NbSiC2 [P63mc], neutral C-on-Si antisite, 32-atom cell, from the pure elements by r2SCAN → ΔE_f 4.43 eV